Simulation summary

compound & space group & system & theory & result \\
\hline
Ba$_{26}$LuO$_{26}$N & Fm$\bar{3}$m & - & first-order quasi-harmonic phonons in HSE06 (with r2SCAN's k-mesh correction) & mean atomic volume at 300 K from the HSE06 hybrid functional with lattice vibrations included 21.21 Å3/atom; fraction of the positive contribution to thermal expansion canceled by modes with negative Grüneisen parameters at 300 K (HSE06) 0.00 % \\
Zn$_{3}$CrN$_{4}$ & Pmn2$_{1}$ & (120) surface plane, without spin polarization & DFT (r2SCAN) & surface formation energy 1.13 J/m2 \\
RbSn$_{30}$MoSe$_{32}$ & P1 & - & r2SCAN+rVV10 & bulk modulus B 29 GPa \\
CdZn$_{2}$Sn$_{3}$N$_{6}$ & Pc & - & r2SCAN+rVV10 & magnetic moment 0.00 μB/atom \\